Calculated properties

PbSiGe2 (C2/m)
functional: SCAN
density of states within about 0.2 eV of the Fermi energy: 0.070 states/eV per atom